| Formula | Case | Theory | Remark | Result |
|---|---|---|---|---|
| SiO2 on the polar faces of 4H-SiC | C atom (bonded to 4 Si at 1.90 to 2.03 Å; 1.2 Å from the defect's centre; 0.5 Å into the 4H-SiC from the interface at the C face (000-1) of 4H-SiC) at an O vacancy (charge 0; 0.7 Å into the amorphous SiO2 from the interface at the C face (000-1) of 4H-SiC) in a stack | HSE06 ΔSCF | atoms' shifts narrowly missed their lab check; one small model of the interface | C 1s XPS chemical shift from the mean binding energy in the defect-free 4H-SiC interior 0.66 eV |
| hydroxylated α-cristobalite SiO$_2$(101) (single silanols, 4.9 OH/nm²) | C atom (in C4H11NSi; bonded to 3 H and N) of the adsorbed product of the step O-SiMe2(NMe2)* + H → O-SiMe2(NMeCH2)* + H2 (earlier: SiMe2(NMe2)2 binds at O-H and loses NMe2 as HNMe2), coverage = 0.61/nm2 | PBEsol ΔSCF on r2SCAN+rVV10 geometries | not checked against measurements; the product may have lower forms | C 1s core-electron binding energy shift (ΔCEBE) from C with 3 H and one N as bonded neighbors in an isolated Me2Si(NMe2)2 molecule 0.20 eV |
| bare monoclinic HfO2(-111) | C atom (bonded to H and 2 C; one of 5 alike) of intact adsorbed aniline, coverage 0.76 per nm² | r2SCAN ΔSCF on r2SCAN+rVV10 geometries | not checked against measurements | C 1s XPS chemical shift vs. C bonded to H and 2 C in gaseous aniline, mean of 5 such atoms 0.08 eV; initial-state part of the C 1s shift (relative to C bonded to H and 2 C in gaseous aniline, a mean over 5 such atoms) 1.26 eV; final-state (screening) part of the C 1s shift (relative to C bonded to H and 2 C in gaseous aniline, a mean over 5 such atoms) -1.18 eV |
| hydroxylated α-Al$_2$O$_3$(0001) (15.3 bridging OH/nm²) | C atom (bonded to 2 H, O and C; C-O 1.41 Å, C-C 1.52 Å; one of 3 alike) of intact adsorbed Ti(OEt)4, coverage = 0.73/nm2 | r2SCAN ΔSCF on r2SCAN+rVV10 geometries | not checked against measurements | core-level C 1s binding-energy shift (relative to C bonded to 2 H, O and C in gaseous Ti(OEt)4) -0.74 eV; initial-state part of the C 1s shift (relative to C bonded to 2 H, O and C in gaseous Ti(OEt)4) 0.04 eV; final-state (screening) part of the C 1s shift (relative to C bonded to 2 H, O and C in gaseous Ti(OEt)4) -0.78 eV |
| structurally distorted (100)-oriented cubic TaN with a bare surface | C atom (bonded to F and 2 C, and to Ta of the surface) of intact adsorbed hexafluorobutadiene, coverage = 0.65/nm2 | r2SCAN ΔSCF on r2SCAN+rVV10 geometries | not checked against measurements; the thin slab distorts; the surface is metastable, as it has a lower form; the slab is probably too thin, so it may be 0.4 eV off; at best metastable, as a reacted form is lower | core-level C 1s binding-energy shift (relative to C bonded to 2 C and F in gaseous C4F6, after adding the adsorbate-free surface's work function) -3.99 eV; initial-state part of the C 1s shift (relative to C bonded to 2 C and F in gaseous C4F6, after adding the adsorbate-free surface's work function) -0.57 eV; final-state (screening) part of the C 1s shift (relative to C bonded to 2 C and F in gaseous C4F6, after adding the adsorbate-free surface's work function) -3.42 eV |
| Ru(0001)-(2×2) with 0.25 ML of O in hcp sites | C atom (bonded to 2 H, N and C; C-N 1.46 Å, C-C 1.53 Å; one of 5 alike) of intact adsorbed Hf(NEt2)4, coverage = 0.57/nm2 | RPBE ΔSCF on r2SCAN+rVV10 geometries | not checked against measurements; a charge-transfer final state, so the main line may lie higher | core-level C 1s binding-energy shift (relative to C bonded to 2 H, N and C in gaseous Hf(NEt2)4, a mean over 8 such atoms, after adding the adsorbate-free surface's work function) -0.07 eV |
| pristine copper (111) substrate | C atom (bonded to H and 2 C, and to Cu of the surface; one of 2 alike) of intact adsorbed benzaldehyde, coverage = 1.14/nm2 | r2SCAN ΔSCF on r2SCAN+rVV10 geometries | not checked against measurements | core-level C 1s binding-energy shift (relative to C bonded to H and 2 C in gaseous benzaldehyde, C-C 1.38 to 1.39 Å, after adding the adsorbate-free surface's work function) -1.42 eV; initial-state part of the C 1s shift (relative to C bonded to H and 2 C in gaseous benzaldehyde, C-C 1.38 to 1.39 Å, after adding the adsorbate-free surface's work function) 1.43 eV; final-state (screening) part of the C 1s shift (relative to C bonded to H and 2 C in gaseous benzaldehyde, C-C 1.38 to 1.39 Å, after adding the adsorbate-free surface's work function) -2.85 eV |
| hydroxylated cubic bixbyite In$_2$O$_3$(111) (3.4 bridging OH/nm²) | C atom (in CHO2; bonded to H and 2 O) of the adsorbed product of the step OH* + HCOOH → O2CH* + H2O, coverage = 0.56/nm2 | r2SCAN ΔSCF on r2SCAN+rVV10 geometries | not checked against measurements; the product may have lower forms; less sure, as electrons probably drifted into a level that the hole pulls down | C 1s core-level shift relative to C bonded to H and 2 O in gas-phase HCOOH -2.74 eV; final-state effect on the C 1s BE shift, referenced to C bonded to H and 2 O in the gas-phase HCOOH molecule -2.07 eV |
| Si(100)-(2×1):H,OH with one of each on every dimer and all OH along the same edge of the row | C atom (in a molecule with no bond to the surface; bonded to 2 H, N and C; one of 3 alike) of intact adsorbed NEt3, coverage = 0.85/nm2 | HSE06 ΔSCF on r2SCAN+rVV10 geometries | not checked against measurements; the surface is metastable, as it has a lower form | core-level C 1s binding-energy shift (relative to C bonded to 2 H, N and C in gaseous NEt3) -0.54 eV |
| bare wurtzite ZnO(10$\bar{1}$0) surface | C atom (in CH3; bonded to 3 H, and to Zn of the surface) of the adsorbed product of the step AlMe2(OiPr) → AlMe(OiPr)* + Me*, coverage = 0.75/nm2 | HSE06 ΔSCF on r2SCAN+rVV10 geometries | not checked against measurements; the product may have lower forms | C 1s photoelectron binding-energy shift ΔE$_b$, taking C bonded to 3 H and Al in gaseous Me2Al(O-i-Pr) as zero -1.82 eV |
| gaseous imidazole | C atom (bonded to H and 2 N), isolated gas-phase molecule | CCSD(T) with a fixed core hole on r2SCAN+rVV10 geometries | - | C 1s binding energy shift relative to C bonded to 4 H in gas-phase CH$_4$ 1.16 eV |
| OH-terminated m-ZrO$_2$($\bar{1}$11) (4.5 bridging OH nm⁻²) | C atom (bonded to H and 2 N; C-N 1.33 to 1.35 Å) of intact adsorbed 1,2,4-triazole, coverage = 0.75/nm2 | r2SCAN ΔSCF on r2SCAN+rVV10 geometries | not checked against measurements | core-level C 1s binding-energy shift (relative to C bonded to H and 2 N in gaseous triazole, 1.32 and 1.36 Å from its heavy neighbours) -0.80 eV; initial-state part of the C 1s shift (relative to C bonded to H and 2 N in gaseous triazole, 1.32 and 1.36 Å from its heavy neighbours) 0.56 eV; final-state (screening) part of the C 1s shift (relative to C bonded to H and 2 N in gaseous triazole, 1.32 and 1.36 Å from its heavy neighbours) -1.36 eV |
| bare Mo(110) | C atom (bonded to O and 2 C, and to Mo of the surface; C-O 1.42 Å, C-C 1.47 to 1.51 Å, C-surface Mo 2.36 Å; one of 2 alike) of intact adsorbed Ru(acac)3, coverage 0.65 per nm² | RPBE ΔSCF on r2SCAN+rVV10 geometries | not checked against measurements; partly dissociated, with a bond stretched by over 18%; at best metastable, as a reacted form is lower | work-function-corrected C 1s binding energy shift vs. C with 4 bonded H neighbours in CH$_4$ vapour (Φ of the adsorbate-free surface added) -0.95 eV |
| NH$_2$/NH-terminated β-Si$_3$N$_4$(0001) with 6.0 NH$_2$ nm⁻² and 6.0 NH nm⁻² | C atom (in a molecule with no bond to the surface; bonded to 3 H and C; one of 3 alike) of intact adsorbed dicobalt hexacarbonyl tert-butylacetylene, coverage = 0.67/nm2 | HSE06 ΔSCF on r2SCAN+rVV10 geometries | not checked against measurements | core-level C 1s binding-energy shift (relative to C bonded to 3 H and C in gaseous CCTBA) -0.91 eV |
| adsorbate-free Ge(100) with buckled Ge-Ge dimers in a p(2×2) arrangement | C atom (bonded to 2 H, C and Ga; C-C 1.52 Å, C-Ga 2.07 Å) of intact adsorbed GaEt3, coverage = 0.78/nm2 | HSE06 ΔSCF on r2SCAN+rVV10 geometries | not checked against measurements; at best metastable, as a reacted form is lower | core-level C 1s binding-energy shift relative to C bonded to 2 H, C and Ga in gaseous GaEt3 -1.37 eV |
| pristine platinum (111) substrate | C atom (in C6H14NSi; bonded to 3 H and C; one of 4 alike) of reacted SiH3(NiPr2) (split into C6H14NSi (on Pt) and 3 × H (on Pt)), coverage = 0.94/nm2 | PBEsol ΔSCF on r2SCAN+rVV10 geometries | not checked against measurements; other products may be lower | E$_B$(C 1s) + Φ(adsorbate-free surface) − E$_B$(C 1s, C bonded to 3 H and C in SiH$_3$(NiPr$_2$) gas) -0.22 eV |